Calculated properties

Task: estimate the B3LYP-D4/C-PCM with 12 explicit outer waters result for [Pb(HO2)3(H2O)]⁻(aq) (seesaw, singlet, ligand bound by 3 O, protonated at O ×3; ligand, in any protonation state: peroxide).
Answer: ⟨r(Pb–O_lig)⟩ 2.411 Å, average Pb–O distance to the coordinated water molecules 2.686 Å, count of donated hydrogen bonds to outer-sphere water 2 and hydrogen-bond number N_HB (donor: outer waters, acceptor: solute) 7